First-principles data

Q: What does r²SCAN ΔSCF on r²SCAN+rVV10 geometries give for a C atom (bonded to N and 2 C; C-N 1.36 Å, C-C 1.40 to 1.41 Å) of intact adsorbed benzotriazole on bare anatase TiO2(101) (coverage 0.86 per nm²) (remark: its lab check passed, but had no case like this)?
A: The C 1s binding energy (referenced to the vacuum level of the adsorbate-free surface, calibrated to one measured line) is 291.02 eV.

Q: What does r²SCAN give for an O atom (bonded to 2 In and 1 Ga; 2.61 Å from the defect) at an O vacancy (charge 0; the missing O was bonded to 1 In and 2 Ga; nearest metals Ga at 1.5 Å, In at 1.6 Å, Ga at 2.6 Å, Ga at 3.3 Å and In at 3.4 Å) in amorphous InGaO_x (In/Ga = 1/1) (remark: not checked against measurements; a learned potential made the glass; with the core hole its sign may differ)?
A: The O 1s XPS binding energy shift (initial-state approximation) referenced to the mean of all O sites in the defect-free film is 0.32 eV and the change in the atom's initial-state O 1s binding energy on introducing the defect is 0.32 eV.